Simulation summary

At the hybrid DFT (HSE06) level, tetragonal ZnMn2WN4 in I-4 shows a net magnetic moment μ of 0.00 μB/atom.

At the DFT (r2SCAN) level, pyrochlore Hg2Nb2O7 shows a net magnetic moment μ of 0.00 μB/atom.